[r2SCAN+rVV10//rev-vdW-DF2] loss of one H atom from adsorbed CH3C to the Co(0001) surface, leaving CH2C* and H* (remark: not checked against measurements): reaction energy (each species adsorbed separately) = 0.04 eV
[rev-vdW-DF2//r2SCAN+rVV10] amorphous SiO2 with 4.1 × 10¹⁴ Si-CH3 groups/cm², etch step (*O)3Si(CH3) + HF(g) + H2O(g) → (*O)2SiF(CH3) + *OH + H2O(g) (HF breaking the Si-O back bond, with H2O as the proton's relay), initial d(Si-O) = 1.62, 1.64, 1.67 Å and d(Si-C) = 1.85 Å at the reacting Si, 1.62 Å bond broken, cell area 1.45 nm² (remark: r2SCAN+rVV10 missed its lab check on barriers; may include the release of crowding strain; one patch of a glass that a learned potential made; one site of one small amorphous model): activation barrier (from the adsorbed state) = 0.88 eV, transition-state energy (relative to the separated reactants) = -0.17 eV, reverse barrier (from the adsorbed products) = 0.49 eV
[PBEsol] monoclinic (P21/c) ZrO2 with Ge on 12.5% of the cation sites, with the dopants clustered on neighbouring sites, stress-free, Zr28Ge4O64 cell: mean static permittivity (at fixed strain) = 21.0, lowest principal static permittivity (at fixed strain) = 17.8, middle principal static permittivity (at fixed strain) = 21.6, highest principal static permittivity (at fixed strain) = 23.7
[r2SCAN] non-crystalline Ga-Zn oxide of metal composition Ga:Zn = 5:1, O atom (of a hydroxyl; neighbours Ga at 1.82 Å (which has 4 O), Ga at 1.97 Å (6 O); H at 0.979 Å; 0.98 Å from the defect) at interstitial H (charge +1; as a hydroxyl; nearest metals Ga at 2.3 Å, Ga at 2.4 Å, Ga at 2.5 Å, Ga at 2.5 Å and Ga at 3.1 Å) (remark: such values missed their lab check; a learned potential made the glass): quadrupole coupling C_Q of ¹⁷O = -5.93 MHz, field-gradient asymmetry η = 0.75
[r2SCAN] an extra Cu atom in amorphous GeO2, charge +1, mean over cells (remark: not checked against measurements; a learned potential made the glass): barrier to migrate 10 Å from its lowest site = 0.77 eV
[r2SCAN molecular dynamics] Cl-substituted H:Si(100)-(2×1) (0.8 Cl/nm² replacing H, originally one H per dimer atom), recoil ejection of SiCl from the surface, SiCl with 3 Si-Si bonds to the surface given a translational kick straight out along the normal, its Si starting 1.94 Å under the highest atom, in a 1.18 nm² cell at 0 K (remark: not checked against measurements): outward kinetic energy left to the SiCl once it has escaped (estimated after a recoil of 9.692 eV) = 0.34 eV, outward kinetic energy left to the SiCl once it has escaped (estimated after a recoil of 9.915 eV) = 0.63 eV, outward kinetic energy left to the SiCl once it has escaped (estimated after a recoil of 11.59 eV) = 2.76 eV
[r2SCAN] Si2N2O in Cmc21, O on N's site next to interstitial H, charge 0 (remark: such values missed their lab check): initial-state O 1s binding-energy shift from the perfect crystal (one atom 1.3 Å from the defect's centre) = -0.13 eV, initial-state N 1s binding-energy shift from the perfect crystal (one atom 1.8 Å from the defect's centre) = -0.08 eV, initial-state N 1s binding-energy shift from the perfect crystal (one atom 1.9 Å from the defect's centre) = -0.03 eV, initial-state O 1s binding-energy shift from the perfect crystal (one atom 2.1 Å from the defect's centre) = 0.16 eV, initial-state N 1s binding-energy shift from the perfect crystal (one atom 3.2 Å from the defect's centre) = 0.07 eV, initial-state N 1s binding-energy shift from the perfect crystal (one atom 3.4 Å from the defect's centre) = 0.12 eV
[PBEsol on HSE06 geometries] Al0.5Ga0.5N grown pseudomorphically on GaN(0001), mean line of the regular Ga atoms inside the Al0.5Ga0.5N in a stack (remark: one small model of the interface; the alloy is an ordered stand-in): standard deviation over atoms of the initial-state Ga 2p shift = 0.04 eV
[r2SCAN] HfZrO4 in Pc, interstitial H next to interstitial O, polar orthorhombic phase, Hf and Zr in alternate (001) planes, charge -1, on the O site with 2 Hf at 2.04 to 2.14 Å and 1 Zr at 2.17 Å (remark: such values missed their lab check, which had only other elements): initial-state Hf 4f binding-energy shift from the perfect crystal (one atom 1.8 Å from the defect's centre) = -0.24 eV, initial-state Zr 3d binding-energy shift from the perfect crystal (one atom 2.2 Å from the defect's centre) = 0.09 eV, initial-state Hf 4f binding-energy shift from the perfect crystal (one atom 2.7 Å from the defect's centre) = -0.18 eV, initial-state Zr 3d binding-energy shift from the perfect crystal (one atom 2.9 Å from the defect's centre) = -0.15 eV, initial-state Zr 3d binding-energy shift from the perfect crystal (one atom 3.8 Å from the defect's centre) = -0.25 eV, initial-state Hf 4f binding-energy shift from the perfect crystal (one atom 4.3 Å from the defect's centre) = -0.42 eV
[rev-vdW-DF2//r2SCAN+rVV10] rearranged form of bare C54-TiSi2(001), after adsorbing 15.3 Cl per nm², reaction 1/2 Cl2(g) → Cl(surface), 1.57 nm² surface cell (remark: not checked against measurements; a rebuilt layer, which a real surface needn't reach): mean reaction energy (from zero up to this coverage) = -1.94 eV, mean reaction energy (from 11.5 per nm² up to this coverage) = -1.55 eV
[r2SCAN] vanadium boride (V3B2) in P4/mbm (remark: not checked against measurements): electron-phonon coupling constant λ = 0.181, transport electron-phonon coupling constant λ_tr (along a) = 0.187, transport electron-phonon coupling constant λ_tr (along c) = 0.185, logarithmic average phonon energy ω_log = 41.5 meV
[HSE06] rock-salt MgO, substitutional Co impurity at the Mg site, most stable geometry for each charge state (remark: the supercell may bias an open shell's anisotropy; not checked against measurements): isotropic principal value of the elastic dipole (positive if it expands the crystal) (charge 0) = 0.7 eV